DFT results

With LAK on r2SCAN geometries, we obtain for an O atom (bonded to 2 In and 1 Ga; 2.97 Å from the defect) at an O vacancy (charge 0; the missing O was bonded to 3 In and 1 Zn; nearest metals In at 1.9 Å, In at 2.2 Å, Zn at 2.5 Å, In at 2.6 Å and Ga at 3.2 Å) in amorphous In-Ga-Zn-O (In:Ga:Zn = 4:1:1) (remark: such values missed their lab check; a learned potential made the glass) a C_Q (e²qQ/h) of ¹⁷O of 3.55 MHz.
Calculations on an O atom (bonded to 2 In and 1 Ga; 2.60 Å from the defect) at an O vacancy holding one H (charge -1; as H on metal; the missing O was bonded to 2 In and 1 Ga; nearest metals Ga at 1.6 Å, In at 1.9 Å, In at 2.4 Å, In at 3.1 Å and Ga at 3.1 Å) in a-InGaO (In:Ga = 2:1) with LAK on r2SCAN geometries (remark: such values missed their lab check; a learned potential made the glass; metals trap two of the electrons, and in HSE06 such forms are almost never as stable as charge +1; the sign means little, as η is near 1) yield a C_Q (e²qQ/h) of ¹⁷O of -3.80 MHz.
Calculations on an O atom (bonded to 1 Ga and 3 Zn; 2.98 Å from the defect) at interstitial H (charge +1; as a hydroxyl; nearest metals Ga at 2.4 Å, Zn at 2.5 Å, Ga at 2.8 Å, Zn at 2.9 Å and Ga at 3.1 Å) in amorphous In-Ga-Zn-O (In:Ga:Zn = 3:2:1) with LAK on r2SCAN geometries (remark: such values missed their lab check; a learned potential made the glass) yield a C_Q (e²qQ/h) of ¹⁷O of -2.04 MHz.
Calculations on an O atom (bonded to 1 In and 2 Ga; 2.65 Å from the defect) at interstitial H (charge -1; as a hydroxyl; nearest metals Ga at 2.3 Å, Ga at 2.6 Å, In at 2.6 Å, In at 2.9 Å and Ga at 3.1 Å) in a-InGaO (In:Ga = 1:1) with LAK on r2SCAN geometries (remark: such values missed their lab check; a learned potential made the glass; metals trap two of the electrons, and in HSE06 such forms are almost never as stable as charge +1; includes a lasting rearrangement of the glass) yield a C_Q (e²qQ/h) of ¹⁷O of 4.64 MHz.